formula  space group  case  method  result
K2ZrNb6Cl18  R-3  -  DFT-HSE06  calculated band gap 0.79 eV
CuMgZn2S4  I-42m, no. 121  -  DFT-r2SCAN  states at the Fermi level per eV per atom of its element (Cu 3d) 1.74; states at the Fermi level per eV per atom of its element (Zn 3d) 0.049; states at the Fermi level per eV per atom of its element (S 3p) 0.76
La4PdTe3  P2/c, no. 13  -  r2SCAN+rVV10  mean Bader charge (La) 1.51 e; mean Bader charge (Pd) -1.86 e; mean Bader charge (Te) -1.40 e
ZnInAlTe4  I-4, no. 82  -  r2SCAN+rVV10  hole mass (in the ab plane) 0.54 m_e; hole mass (along c) 0.62 m_e
Mg3FeCr8O16  P1  -  DFT-HSE06  sizes of the largest moments within atomic spheres (Fe) 3.32 μB; sizes of the largest moments within atomic spheres (Cr) 2.47 μB
Zr2TiZn  P4/mmm, no. 123  -  DFT-r2SCAN  elastic constant (C11) 143 GPa; elastic constant (C12) 63.0 GPa; elastic constant (C13) 78.7 GPa; elastic constant (C33) 142 GPa; elastic constant (C44) 67.9 GPa; elastic constant (C66) 45.3 GPa
MgCd3Te4  I-42m, no. 121  -  GW (G0W0@r2SCAN)  calculated least direct gap 2.36 eV; quasiparticle weight at valence top 0.77; quasiparticle weight at conduction bottom 0.80; calculated band gap with spin-orbit coupling 2.10 eV; calculated least direct gap with spin-orbit coupling 2.10 eV
Rb2(NH3)2C2  C2/m  -  DFT-r2SCAN  bulk modulus 19 GPa
AgCuIn2Sn2S8  Imm2, no. 44  -  r2SCAN shifted to the HSE06 gap  refractive index at 589 nm (along a) 2.98; refractive index at 589 nm (along b) 3.04; refractive index at 589 nm (along c) 2.99
CdHfBr6  P-31c, no. 163  -  r2SCAN+rVV10  electron mass (in the ab plane) 1.6 m_e; electron mass (along c) 24 m_e
NbAgIn2  P4/mmm, no. 123  -  DFT-r2SCAN  field gradient Vzz (Nb) 0.22 ×10²¹ V/m²; field gradient's asymmetry (Nb) 0.00; quadrupole coupling size (Nb) 1.71 MHz; highest NQR line (Nb) 0.286 MHz; field gradient Vzz (Ag) 9.11 ×10²¹ V/m²; field gradient's asymmetry (Ag) 0.00
actinium dihydride  Fm-3m, no. 225  -  DFT-r2SCAN  absorption of a small sphere in water (400 to 700 nm) 27 μm²/μm³; absorption of a small sphere in water (700 to 1350 nm) 22 μm²/μm³
FeNi4Cu3  I4/mmm, no. 139  -  DFT-r2SCAN  site moments (Fe) 3.14 μB; site moments (Ni) 0.54 μB
IrAsO4  I4_1md, no. 109  -  DFT-r2SCAN  states at Fermi level with spin-orbit coupling 0.18 per eV per atom
La4MgAg  P4/mmm, no. 123  -  DFT-r2SCAN  electrons per atom (filled shells, La 5d) 2.4; band centre from the Fermi level (filled shells, La 5d) -1.07 eV; electrons per atom (filled shells, La 4f) 0.1; band centre from the Fermi level (filled shells, La 4f) -0.74 eV; electrons per atom (filled shells, Ag 4d) 9.7; band centre from the Fermi level (filled shells, Ag 4d) -4.96 eV
La6AsTe3S2  C2/m, no. 12  -  r2SCAN+rVV10  interband ε2 (0.5 eV) 73; interband ε2 (0.75 eV) 24; interband ε2 (1 eV) 26; interband ε2 (1.25 eV) 9.4; interband ε2 (1.5 eV) 4.4; interband ε2 (2 eV) 2.2
Na2ThGeS4  P2/m, no. 10  -  DFT-r2SCAN  quadrupole coupling size (Ge) 7.46 MHz; highest NQR line (Ge) 1.24 MHz
γ-S  P2/c  -  r2SCAN+rVV10  nearest neighbours (S–S) 2.05 Å
SrCaSe2  P6_3/mmc, no. 194  -  r2SCAN+rVV10  electrons per atom (filled shells, Se 4p) 5.4; band centre from the valence band top (filled shells, Se 4p) -1.54 eV
cadmium(II) telluride  Pnma, no. 62  -  r2SCAN+rVV10  elastic constant (C44) 15.7 GPa; elastic constant (C55) 9.2 GPa; elastic constant (C66) 13.2 GPa
Ag3Ni(PO4)2  C2/m  -  r2SCAN+U  mean Bader basin volume (Ag) 16.7 Å³; mean Bader basin volume (Ni) 8.8 Å³; mean Bader basin volume (P) 2.8 Å³; mean Bader basin volume (O) 12.4 Å³
Sr2MnGaTe5  Cmc2_1, no. 36  -  r2SCAN+rVV10  electrons per atom (filled shells, Mn 3d) 5.4; band centre from the Fermi level (filled shells, Mn 3d) -3.30 eV; electrons per atom (filled shells, Ga 4s) 1.1; band centre from the Fermi level (filled shells, Ga 4s) -7.09 eV; electrons per atom (filled shells, Ga 4p) 1.9; electrons per atom (filled shells, Te 5s) 1.8
ZnPuO4  Pnc2, no. 30  -  DFT-r2SCAN  nearest neighbours (Pu–O) 1.86 Å; nearest neighbours (Zn–O) 1.96 Å
HfPdAl2  Cmcm  -  DFT-r2SCAN  nearest neighbours (Pd–Al) 2.49 Å; nearest neighbours (Hf–Pd) 2.74 Å
FrOCN  Ima2  -  DFT-r2SCAN  mean electron effective mass 0.48 electron masses
SrTiSiO5  C2/c, no. 15  -  DFT-r2SCAN  hole mass (at 9° from the normal to the bc plane) 1.6 m_e; hole mass (at 9° from c) 3.7 m_e; hole mass (along b) 6.5 m_e
Ti2WC3  C2/m, no. 12  -  DFT-r2SCAN  plasma frequency 4.68 eV; rms Fermi velocity 5.19 ×10⁵ m/s; resistivity times mean free path 12.8 ×10⁻¹⁶ Ω m²; lowest plasma frequency 4.28 eV; highest plasma frequency 5.07 eV; resistivity times mean free path along best axis 10.9 ×10⁻¹⁶ Ω m²
ScHfRu  Amm2, no. 38  Ru-99 Mossbauer data  DFT-r2SCAN  mean isomer shift against Ru metal -0.04 mm/s
K2UI8  C2/m, no. 12  -  r2SCAN+rVV10  mean Bader charge (K) 0.85 e; mean Bader charge (U) 2.01 e; mean Bader charge (I) -0.46 e
PdV2Se2S4  C2/m, no. 12  -  r2SCAN+rVV10  unscreened plasma energy of free electrons 2.10 eV; least unscreened plasma energy over polarisations 0.59 eV; lowest plasmon 7.36 eV; sunlight absorbed by an opaque piece 58 %; daylight through a 10 nm film 33 %; width of hyperbolic range 0.08 eV
EuRe2O8  P-3m1, no. 164  -  r2SCAN+rVV10  formation energy -2.16 eV per atom
Bi3Te2Se  P-3m1  -  DFT-HSE06  calculated band gap 0.00 eV